- WOBr4 (I4/m, No. 87): r2SCAN+rVV10 electric field gradient Vzz at W -49.2 ×10²¹ V/m², asymmetry parameter of the electric field gradient at W 0.00, electric field gradient Vzz at O 0.51 ×10²¹ V/m², asymmetry parameter of the electric field gradient at O 0.00, magnitude of CQ(O) 0.314 MHz, O NQR frequency ν_NQR (highest line) 0.094 MHz
- KCs2I3 (P-3m1, No. 164): r2SCAN+rVV10 electric field gradient Vzz at Cs -2.12 ×10²¹ V/m², asymmetry parameter of the electric field gradient at Cs 0.00, magnitude of CQ(Cs) 0.176 MHz, Cs NQR frequency ν_NQR (highest line) 0.038 MHz, electric field gradient Vzz at K 0.54 ×10²¹ V/m², asymmetry parameter of the electric field gradient at K 0.00